Calculated properties

formula; system; functional; remark; conversion reaction energy [eV]
clean (110) facet of rutile-structured TiO₂; reaction Ti* + 2 AlCl3(g) → [2 Al in Ti's place, with 2 Cl adsorbed]* + TiCl4(g) at a top Ti atom (originally bonded to 5 O), 1.15 nm² cell; ωB97M-V//r2SCAN+rVV10; "not checked against measurements; sensitive to the slab's thickness; the new atom lies far from the old one's site"; -3.28